First-principles data

compound & space group & functional & remark & energy of formation [eV/atom] \\
\hline
Be2 Mg1 Se4 Zn1 & No. 111 & mBEEF & - & -0.9 \\
Eu1 In1 La1 Zn3 & No. 156 & r²SCAN & - & -0.4 \\
Cs1 H1 I2 & No. 15 & rVV10 & - & -1.0 \\
Si1 Ta1 & No. 187 & MACE-MPA-0 (machine-learned potential) & doubtful: it relaxed to a cell whose proportions differ from the given one's by over 8% & -0.3 \\